DFT results

Within transition-state theory on ωB97M-V//r2SCAN+rVV10, butanoic acid adsorbed on methyl-terminated amorphous SiO2 with residual OH (2.8 Si-CH3 and 1.4 OH per nm²), a model of SiOCH (1.45 nm² periodic slab, gas held at 10 Pa) (remark: not checked against measurements; one patch of a glass that a learned potential made; the slab may have a lower form) is found to have a base-10 logarithm of the equilibrium fractional coverage of the intact adsorbate at 250 °C, without reactions of -5.2.